First-principles data

PBEsol predicts that Mo (molybdenum) has a highest Γ-point phonon frequency of the simulation cell of 214.7 cm-1, a polycrystalline Poisson's ratio ν (Hill average) of 0.306, a polycrystalline longitudinal sound velocity of 6.572 km s⁻¹, a polycrystalline shear wave velocity of 3.476 km s⁻¹ and an elastic-constant Debye temperature TD of 465.4 K. As measured, Mo (Im-3m) has a Poisson's ratio of 0.32 (bcc, 298 K), a longitudinal speed of sound of 6.29 km/s (293 K), a transverse speed of sound of 3350 m/s (bcc) and a Debye temperature of 460 K (bcc).
PBEsol predicts that ordered Al0.75In0.25P (P-43m) has a highest Γ-point phonon frequency of the simulation cell of 423.1 cm-1 and a mixing energy relative to InP and AlP in the F-43m structure of 8.553 meV per atom.
PET-MAD-S 1.6 (machine-learned potential) predicts that In3W (Fm-3m) has a highest Γ-point phonon frequency of the simulation cell of 128.1 cm-1.
LDA gives rock-salt CsH (Fm-3m) a highest Γ-point phonon frequency of the simulation cell of 522.5 cm-1, a polycrystalline Poisson's ratio ν (Hill average) of 0.227, a polycrystalline longitudinal sound velocity of 2.396 km s⁻¹, a polycrystalline shear wave velocity of 1.424 km s⁻¹ and an elastic-constant Debye temperature TD of 154.3 K.